Compound & Space group & Case & Method & Remark & Result \\
\hline
single N-for-O substitution in an amorphous oxide with cation composition In:Ga:Zn = 4:1:1 & - & where the host O had one 1.98 Å bond to Ga and three bonds to In of 2.11, 2.23 and 2.43 Å & HSE06 (relaxed in HSE06) & a learned potential made the glass; not checked against measurements, and a related check on crystals missed; one site in one model & effective correlation energy U -0.18 eV \\
a free-standing (111) film of 4 cation layers cut from cubic (Fm-3m) ZrO2 & - & bare, held to its symmetry & PBEsol on r²SCAN+rVV10 geometries & not checked against measurements; keeps its phase only while its symmetry is held & surface energy (mean of both faces) 1.02 J/m²; energy relative to the bulk monoclinic (P21/c) phase 499.5 meV per cation; magnitude of the difference between its faces' vacuum levels 0.00 eV \\
Sb-doped tetragonal (P42/nmc) ZrO$_{2}$ with Sb on 6.25% of cation sites and compensating vacancies on 1.56% of O sites & - & stress-free, Zr$_{30}$Sb$_{2}$O$_{63}$ SQS supercell, one configuration & HSE06 & not checked against measurements; the tetragonal cell is distorted, and is tetragonal only on average & calculated band gap (counting any defect levels) 4.13 eV \\
silylation channel of the gas-phase SiH$_{2}$Cl$_{2}$ + SiHCl$_{3}$ reaction leading to SiH$_{2}$ClSiCl$_{3}$ + HCl & - & - & r²SCAN-D4//ωB97X-D3(BJ) & not checked against measurements & reaction enthalpy at 298 K 95.9 kJ/mol \\
amorphous SiO$_{2}$ surface bearing 4.1 OH groups per nm² & - & reaction O-H* + Hf(NMe2)4 → O-Hf(NMe2)3* + HNMe2 (Hf(NMe2)4 = tetrakis(dimethylamido)hafnium) at a full inhibitor layer of dichlorodimethylsilane (bound by SiMe2Cl2 + H* → SiC2H6Cl* + HCl; 2.8 per nm²), less one molecule per cell,, 1.45 nm² supercell, gas pressure 10 Pa & transition-state theory on HSE06-D3(BJ)//r²SCAN+rVV10 & not checked against measurements; from a constrained structure, not a true saddle; one patch of a glass that a learned potential made; the slab has a lower form; with estimated vibrations & log10 of the net rate per site in s⁻¹, ignoring competing reactions (150 °C) 1.7; log10 of the net rate per site in s⁻¹, ignoring competing reactions (250 °C) 0.3; log10 of the net rate per site in s⁻¹, ignoring competing reactions (350 °C) -0.6 \\
molybdenite (MoS$_{2}$) & P6$_{3}$/mmc & point defect H$_{i}$, 2H polytype, at the measured lattice, charge +1, C3v symmetry, local vibrational mode: the highest of 2, mainly a stretch of S-H & r2SCAN & - & share of the mode's kinetic energy (on the defect's H) 0.97; share of the mode's kinetic energy (on an S 1.36 Å from the defect's H) 0.03; angle of the motion from the c axis (for the defect's H) 0 degrees \\
*CHCHCCH → *CHCHCC + *H over Cu(111) & - & - & RPBE//rev-vdW-DF2 & not checked against measurements & reaction energy (each species adsorbed separately) 0.38 eV \\
isolated neutral H–N atom pair & - & lowest state found, referenced to the free atoms & scalar-relativistic Hartree-Fock & not checked against measurements & interaction energy (0.05 Å apart) 1541.7 eV; interaction energy (0.07 Å apart) 1002.0 eV; interaction energy (0.1 Å apart) 618.2 eV; interaction energy (0.125 Å apart) 449.6 eV; interaction energy (0.15 Å apart) 342.3 eV; interaction energy (0.2 Å apart) 214.5 eV \\
bare Mo(110) & - & surface Mo atom (bonded to 10 Mo, and to O of the adsorbate; 0.1 Å above the adsorbate-free surface's top heavy atom; one of 2 alike) beside intact adsorbed CoCp(CO)2, coverage 0.89 per nm² & RPBE ΔSCF on r²SCAN+rVV10 geometries & its lab check passed, but had no case like this & core-level Mo 3d5/2 binding energy (from the Fermi level, calibrated to one measured line) 227.84 eV; core-level Mo 3d5/2 binding-energy shift (relative to the substrate's own line) -0.06 eV \\
amorphous multicomponent oxide with In, Ga and Zn cations in a mole ratio of 4:2:3 & - & In atom (bonded to 6 O; 2.71 Å from the defect) at interstitial H (charge -1; as a hydroxyl; nearest metals In at 2.6 Å, In at 2.7 Å, In at 2.8 Å, In at 2.8 Å and Zn at 3.1 Å) & r2SCAN & not checked against measurements; a learned potential made the glass; it may ionize in a larger cell; metals trap two of the electrons, and in HSE06 such forms are almost never as stable as charge +1; includes a lasting rearrangement of the glass; without the cell's charged background, about 0.2 eV higher per unit of positive charge; with the core hole its sign may differ & initial-state In 1s binding-energy shift (relative to its element's mean in the defect-free film) -0.31 eV; initial-state In 1s binding-energy shift (relative to the same atom without the defect) -0.16 eV \\
bare W(110) slab & - & reaction imidazole → C3H3N2* + H* (by C-H scission), surface cell area 1.13 nm² & r²SCAN+rVV10 & this method missed its lab check on barriers; a lower path may exist & activation barrier (from the adsorbed state) 1.02 eV; transition-state energy (relative to the separated reactants) -1.83 eV \\
gaseous TiCl3(NHMe)⁻ & - & doublet, anion of: trichloro(methylamido)titanium & ωB97X-D3(BJ) & - & zero-point energy 1.539 eV \\
(100) 180° domain wall in orthorhombic Pca21 HfO$_{2}$ & - & no reversal of the tetragonal pattern, no shift of the polar layers, a strained -1.5% and b strained 0% in the plane normal to the polar axis & r2SCAN & not checked against measurements & wall energy 248.8 mJ/m²; barrier for the whole wall to move one step (with oxygen staying in its cation tetrahedron) 102.7 mJ/m²; change in polarization across the wall (with oxygen staying in its cation tetrahedron) 109.4 μC/cm² \\
isolated neutral C–Ge atom pair & - & lowest electronic state found, unrestricted calculation & scalar-relativistic r²SCAN & - & net number of unpaired spins (0.9 Å apart) 0.00; net number of unpaired spins (1 Å apart) 0.00; net number of unpaired spins (1.1 Å apart) 0.00; net number of unpaired spins (1.2 Å apart) 0.00; net number of unpaired spins (1.3 Å apart) 0.00; net number of unpaired spins (1.4 Å apart) 0.00 \\
gaseous MoF5(NH2) & - & name: amidopentafluoromolybdenum & ωB97X-D3(BJ) & - & largest F-Mo-N angle 165 degrees \\
O-vacancy defect near the interface of an amorphous HfO$_{2}$ film on amorphous Al$_{2}$O$_{3}$ & - & 5.5 Å into the amorphous HfO2 from interface 1, total charge 0, reaction: the O vacancy + H2 → 2 H on its cations & HSE06 & one path at one site in one model; may include a change elsewhere in the stack; not checked against measurements & energy of the final state relative to the neutral site alone and H2 in the gas -1.33 eV \\
ligand exchange in water (C$_{4}$H$_{13}$N$_{3}$ + [In(H$_{2}$O)$_{6}$]³⁺ ⇌ [In(C$_{4}$H$_{13}$N$_{3}$)(H$_{2}$O)$_{3}$]³⁺ + 3 H$_{2}$O) & - & ligand, in any protonation state: diethylenetriamine & ωB97M-V/SMD//B3LYP-D4 with 12 explicit outer waters & this method missed its lab check; the method's mean absolute error on like measurements is 1.8 log units & log10 of the binding constant at 25 °C 15.3; standard Gibbs energy of reaction at 25 °C -87.4 kJ/mol \\
C$_{2}$H$_{5}$ on Pt(111) & - & - & rev-vdW-DF2 & this method missed its lab check & formation energy (against CH4(g) and H2(g)) 0.69 eV \\
aqueous-phase H$_{3}$PO$_{4}$ attack cleaving the Ge–N linkage of the Ge(OH)$_{3}$-NH$_{2}$ cluster representing an oxidized germanium nitride surface & - & 3 additional explicit H₂O, etchant at 1 mol L⁻¹, associative reaction path & ωB97M-V/C-PCM//B3LYP-D4 & this method missed its lab check; the change with temperature is unreliable & log10 of the Eyring rate per bond in s⁻¹ (80 °C, 1 mol/L of etchant) 7.4; log10 of the Eyring rate per bond in s⁻¹ (160 °C, 1 mol/L of etchant) 8.5 \\
cubic Ni$_{2}$ZnGe & Fm$\bar{3}$m & r²SCAN geometry & PBEsol + Boltzmann transport with a constant mean free path & the same calculation in r2SCAN missed its lab check & apparent carrier density from the size of the mean Hall coefficient at 295 K 12.9 ×10²² cm⁻³; Hall mobility at 295 K per nm of mean free path 0.673 cm²/(V s) \\
the reaction SiN(CH3)2* + H* → HN(CH3)2* + Si* on Ni/Si-terminated NiSi(111) & - & - & RPBE//rev-vdW-DF2 & not checked against measurements & reaction energy (each species adsorbed separately) -0.13 eV \\
clean (001) surface of C54-TiSi$_{2}$ & - & reaction [C4H9O3P]H* + MoCl5 → [C4H9O3P]MoCl4* + HCl at a full inhibitor layer of butylphosphonic acid (bound by BuPO3H2 → PC4H10O3* + H*; 3.8 per nm²), 1.57 nm² supercell, gas pressure 10 Pa & transition-state theory on optB88-vdW//r²SCAN+rVV10 & not checked against measurements; each molecule is taken to wait as the bound ion; from a constrained structure, not a true saddle; the adsorbed precursor is ionized, so this holds only at about one per cell; the constraint may raise the top; the products lie above the transition state; the separated products may be too high; the slab has a lower form; with estimated vibrations & log10 of the net rate per site in s⁻¹, ignoring competing reactions (250 °C) -2.7; log10 of the net rate per site in s⁻¹, ignoring competing reactions (400 °C) 0.4; log10 of the net rate per site in s⁻¹, ignoring competing reactions (550 °C) 0.9 \\
gaseous cyclo[CH(CH3)CH2CH2CH2CH2CH2] & - & 10 Pa in 100 Pa N$_{2}$ & unimolecular rate theory on r²SCAN-D4//PBE0-D3(BJ) & the same calculation in ωB97M-V missed its lab check on main-group rates; faster routes may be missing & log10 of an upper bound on the total one-step unimolecular decomposition rate in s⁻¹ (100 °C) -27.3; log10 of an upper bound on the total one-step unimolecular decomposition rate in s⁻¹ (200 °C) -17.4; log10 of an upper bound on the total one-step unimolecular decomposition rate in s⁻¹ (300 °C) -11.0; log10 of an upper bound on the total one-step unimolecular decomposition rate in s⁻¹ (400 °C) -6.4; temperature at which an upper bound on the total one-step unimolecular decomposition rate reaches 0.01 s⁻¹ 540 °C \\
the gas-phase dissociation HfF(OH)3 → Hf(OH)3 + F & - & - & PBE0-D3(BJ)//ωB97X-D3(BJ) & not checked against measurements & bond dissociation energy at 0 K 6.76 eV \\